- orthorhombic Ti4VAl (Amm2, No. 38): PBEsol formation energy -0.11 eV per atom
- triclinic Pd8Si2P (P-1, No. 2), neutral vacancy on the silicon sublattice (V_Si), 33-atom cell, chemical potentials of the pure elements: PBEsol formation energy 3.09 eV
- rhombohedral Hf2Nb2WC5 (R3m, No. 160), nitrogen dopant on a carbon site (N_C) (next to 3 Hf and 3 W), 1-in-20 replacement: r2SCAN+D3(BJ)-ATM DOS within ~0.4 eV of EF 0.267 states/eV per atom
- Pt4S4Se3Te (Pm), Sb substituting for S (site 3 of 4), 1 in 8: r2SCAN+D3(BJ)-ATM (remark: doubtful: it includes the strain energy of another functional's geometry) energy of substitution 0.37 eV
- hexagonal MgCu2In (P6_3/mmc, No. 194), gold dopant on a copper site (Au_Cu), 1-in-12 replacement: r2SCAN a-axis length 4.381 Å, c 8.082 Å, average bond length at the dopant site (11 nearest neighbors) 2.825 Å, volume change per atom 1.778 %
- monoclinic Mo5Ag (P2/m, No. 10), (100) surface, film thickness 5.3 Å: HSE06 (remark: doubtful: it includes the strain energy of another functional's geometry) surface energy 2.73 J/m2
- trigonal Al2Si2P3Br3 (P31m, No. 157): PET-OMAD-S+D3(BJ) (machine-learned potential) formation energy -0.39 eV per atom
- α-Cs3Sb2Cl9 (P-3m1, No. 164), germanium dopant on an antimony site (Ge_Sb), 1-in-4 replacement: DD-r2SCANH (remark: doubtful) total magnetization of the cell 0.500 μ_B, largest atomic spin magnetic moment 0.162 μ_B